Calculated properties

We ran LAK on r2SCAN geometries on an O atom (bonded to 2 Ga and 1 Zn; 3.95 Å from the defect) at interstitial H (charge +1; as a hydroxyl; nearest metals In at 2.6 Å, Zn at 2.6 Å, Ga at 2.7 Å, In at 2.8 Å and Zn at 2.8 Å) in amorphous InGaZnO4 of low density (5.24 g/cm³) (remark: such values missed their lab check; a learned potential made the glass) and found that its quadrupole coupling C_Q of ¹⁷O is 5.07 MHz.